## platinum (Pt) in #225, substitutional Sn on the Pt site at the maximum of the generalized stacking fault energy (GSFE) curve for 1/6[11-2] slip on the (111) plane
r2SCAN results
remark: not checked against measurements
segregation energy at the site closest to the fault plane (negative = bound): -0.138 eV
Δγ per 1% of sites (dilute random solution estimate): -7.5 mJ/m²

## rutile cell of 16 TiO2 formula units with 2 Ti replaced with Al and 1 O atom removed, lowest arrangement found, (101) film strained 50% of the way to the lattice of SnO2, space group P1, the ideal rutile cell's axes, single domain at 0 K and fixed strain
r2SCAN+rVV10 with PBEsol's Born charges and ε∞ results
remark: this method missed its lab check; the rutile cell can't hold a distortion that may lower it; for one orientation of the dopants; the cell is polar, so this may be a frozen ferroelectric's response; undoped rutile TiO2 comes out much too soft
lowest principal static dielectric constant: 64.0
middle eigenvalue of the static dielectric tensor: 84.8
max. principal static k-value: 166

## HI adsorbed on Al-terminated θ-CuAl2(001) precovered with 13.7 O per nm², 1.46 nm² cell
RPBE//rev-vdW-DF2 results
remark: the same calculation in rev-vdW-DF2 missed its lab check on clean surfaces; the surface itself rearranges; the layer rearranges into a lower form than its reference; an adsorbed state may be short-lived; the layer has a lower arrangement that the search missed; may include a further rebuilding of the surface; it binds differently on the clean surface
coverage-induced change in adsorption energy from the clean surface (positive if weaker): 0.81 eV

## gas-phase reaction AlH3(NEtMe2) + NH3 → AlH2(NH2)(NEtMe2) + H2
transition-state theory on PBE0-D3(BJ) results
remark: not checked against measurements; the barrier from the reactants' complex may be much higher
log10 of the pseudo-first-order rate coefficient (s⁻¹) at 200 °C under 100 Pa of the co-reactant: -4.8
log10 of the pseudo-first-order rate coefficient (s⁻¹) at 300 °C under 100 Pa of the co-reactant: -3.5
log10 of the pseudo-first-order rate coefficient (s⁻¹) at 400 °C under 100 Pa of the co-reactant: -2.6